First-principles data

With transition-state theory on rev-vdW-DF2//r2SCAN+rVV10, we obtain for the reaction O-H* + HfCp(NMe2)3 → O-Hf(C5H5)(NMe2)2* + HNMe2 (HfCp(NMe2)3 = (cyclopentadienyl)tris(dimethylamido)hafnium) at a full inhibitor layer of butyltrihydroxysilane (bound by Si(nBu)(OH)3 + H* → SiC4H11O2* + H2O; 2.8 per nm²) on a-SiO₂ with a surface OH coverage of 4.1 per nm² (10 Pa gas pressure, 1.45 nm² cell) (remark: not checked against measurements; an unconfirmed saddle; one patch of a glass that a learned potential made; the slab has a lower form; with estimated vibrations) a log10 of the rate constant from the adsorbed state in s⁻¹ at 250 °C of -3.9.
With transition-state theory on rev-vdW-DF2//r2SCAN+rVV10, we obtain for the reaction Zr(NMe2)4 → C8H23N4Zr* + H* (by C-H scission, with the H going to the surface's N; Zr(NMe2)4 = tetrakis(dimethylamido)zirconium) on bare TiN(100) (1.16 nm² cell, gas at 10 Pa) (remark: this method missed its lab check on sticking probabilities; with estimated vibrations) a log10 of the rate constant from the adsorbed state in s⁻¹ at 250 °C of 1.0.
With transition-state theory on optB88-vdW//r2SCAN+rVV10, we obtain for the reaction Hf(OtBu)4 → Hf(OtBu)3* + OtBu* (Hf(OtBu)4 = tetrakis(tert-butoxo)hafnium) at a full inhibitor layer of acetylacetone (enol) (bound by Hacac → C5H7O2* + ½ H2; 2.7 per nm²) on clean copper (111) surface (10 Pa gas pressure, 1.48 nm² cell) (remark: not checked against measurements; an unconfirmed saddle; the inhibitors move aside, over an unknown barrier; with estimated vibrations) a log10 of the rate constant from the adsorbed state in s⁻¹ at 250 °C of -4.0.
Calculations on the reaction O-[C10H23Si]* + MoCl5 → O-MoCl4* + [C10H23Si]Cl at a full inhibitor layer of (dimethylamino)dimethyl(octyl)silane (bound by SiMe2(nOct)(NMe2) + H* → SiC10H23* + C2H7N; 2.7 per nm²), less one molecule per cell, on a-Al₂O₃ with a surface OH coverage of 7.2 per nm² (10 Pa gas pressure, 1.11 nm² cell) with transition-state theory on HSE06-D3(BJ)//r2SCAN+rVV10 (remark: not checked against measurements; an unconfirmed saddle; energies may be too low, as the slab itself rearranged; one patch of a glass that a learned potential made; the slab has a lower form; with estimated vibrations) yield a log10 of the rate constant from the adsorbed state in s⁻¹ at 400 °C of 3.5.
With transition-state theory on optB88-vdW//r2SCAN+rVV10, we obtain for the reaction Mo(PhEt)2 → Mo(PhEt)* + PhEt (Mo(PhEt)2 = bis(ethylbenzene)molybdenum) at a full inhibitor layer of acetylacetone (enol) (bound by Hacac + NH2* → C5H7O2* + NH3; 3.4 per nm²), less one molecule per cell, on amorphous Si₃N₄ film surface with NH₂ and NH site densities of 4.3 and 4.3 nm⁻², respectively (10 Pa gas pressure, 1.16 nm² cell) (remark: not checked against measurements; crowded by its periodic images; from a constrained structure, not a true saddle; its edge-sharing tetrahedra may be unusually reactive; one patch of a glass that a learned potential made; the slab has a lower form; the true top may be higher; with estimated vibrations) a log10 of the rate constant from the adsorbed state in s⁻¹ at 250 °C of -21.7.
Calculations on the reaction Ru(EtCp)2 → Ru(EtCp)* + EtCp* (Ru(EtCp)2 = bis(ethylcyclopentadienyl)ruthenium) on clean tungsten (110) surface (10 Pa gas pressure, 1.13 nm² cell) with transition-state theory on optB88-vdW//r2SCAN+rVV10 (remark: r2SCAN+rVV10 missed its lab check on sticking probabilities; a higher saddle may lie on the way; crowded by its periodic images; the adsorbed molecule has a nearly broken bond; with estimated vibrations) yield a log10 of the rate constant from the adsorbed state in s⁻¹ at 250 °C of 6.1.
Calculations on the reaction O-[C4H12NSi]* + Ti(NMe2)4 → O-Ti(NMe2)3* + [C4H12NSi]NMe2* (Ti(NMe2)4 = tetrakis(dimethylamido)titanium) at a full inhibitor layer of bis(dimethylamino)dimethylsilane (bound by SiMe2(NMe2)2 + H* → SiC4H12N* + C2H7N; 2.0 per nm²) on amorphous TiO2 with 4.1 OH per nm² (1.46 nm² cell, gas at 10 Pa) with transition-state theory on optB88-vdW//r2SCAN+rVV10 (remark: not checked against measurements; from a constrained structure, not a true saddle; one patch of a glass that a learned potential made; the true top may be higher; with estimated vibrations) yield a log10 of the rate constant from the adsorbed state in s⁻¹ at 250 °C of -4.7.
Calculations on the reaction Hf(NMe2)4 → Hf(NMe2)3* + NMe2* (Hf(NMe2)4 = tetrakis(dimethylamido)hafnium) at a full inhibitor layer of aniline (bound by aniline + OH* → C6H6N* + H2O; 4.2 per nm²), less one molecule per cell, on Cu₂O(100) with bridging OH at an areal density of 5.6/nm², standing in for copper's native oxide (10 Pa gas pressure, 1.43 nm² cell) with transition-state theory on rev-vdW-DF2//r2SCAN+rVV10 (remark: not checked against measurements; from a constrained structure, not a true saddle; the top may be a constrained point on the way into the layer; with estimated vibrations) yield a log10 of the rate constant from the adsorbed state in s⁻¹ at 250 °C of -13.8.
With transition-state theory on HSE06-D3(BJ)//r2SCAN+rVV10, we obtain for the reaction MoO2Cl* + H2 → MoHOCl(OH)* on amorphous Ta₂O₅ at 4.7 OH per nm² with surface O-MoO₂Cl* formed via O-H* + MoO₂Cl₂ → O-MoO₂Cl* + HCl (10 Pa gas pressure, 1.27 nm² cell) (remark: not checked against measurements; one patch of a glass that a learned potential made; the adsorbed and transition states count from slightly different forms of the surface; the precursor's own reaction is doubtful; the reference surface relaxed to a lower form; the slab has a lower form; with estimated vibrations) a log10 of the rate constant from the adsorbed state in s⁻¹ at 250 °C of -4.2.
Calculations on the reaction SnCl4 → SnCl3* + Cl* on a-HfO₂ with a surface OH coverage of 6.7 per nm² (10 Pa gas pressure, 1.19 nm² cell) with transition-state theory on optB88-vdW//r2SCAN+rVV10 (remark: r2SCAN+rVV10 missed its lab check on sticking probabilities; one patch of a glass that a learned potential made) yield a log10 of the rate constant from the adsorbed state in s⁻¹ at 250 °C of 4.0.
With transition-state theory on optB88-vdW//r2SCAN+rVV10, we obtain for the reaction Mo(CO)6 → Mo(CO)5* + CO* at a full inhibitor layer of butanoic acid (bound by nPrCOOH → C4H7O* + O* + ½ H2; 3.9 per nm²) on bare Mo(110) (1.54 nm² cell, gas at 10 Pa) (remark: not checked against measurements; an unconfirmed saddle; the inhibitors move aside, over an unknown barrier; with estimated vibrations) a log10 of the rate constant from the adsorbed state in s⁻¹ at 250 °C of -8.0.
Calculations on the reaction Ru(tmm)(CO)3 → RuC7H6O3* (in which its C bonds to the surface's O; Ru(tmm)(CO)3 = tricarbonyl(trimethylenemethane)ruthenium) on hydroxylated m-ZrO₂(-111) surface (4.5 bridging OH/nm²) (10 Pa gas pressure, 1.33 nm² cell) with transition-state theory on rev-vdW-DF2//r2SCAN+rVV10 (remark: this method missed its lab check on sticking probabilities; with estimated vibrations) yield a log10 of the rate constant from the adsorbed state in s⁻¹ at 250 °C of 5.5.
With transition-state theory on rev-vdW-DF2//r2SCAN+rVV10, we obtain for the reaction HfCp(NMe2)3 → C11H22HfN3* + H* (by C-H scission; HfCp(NMe2)3 = (cyclopentadienyl)tris(dimethylamido)hafnium) at a full inhibitor layer of N,N-dimethylaniline (bound by PhNMe2 → C8H10N* + ½ H2; 1.9 per nm²), less one molecule per cell, on clean ruthenium (0001) surface (10 Pa gas pressure, 1.57 nm² cell) (remark: not checked against measurements; with estimated vibrations) a log10 of the rate constant from the adsorbed state in s⁻¹ at 250 °C of 9.7, a decadic logarithm of the reverse reaction rate constant, k in s⁻¹, at 250 °C of 5.7 and a log10 γ (γ = reaction probability per collision) at 250 °C of -0.2.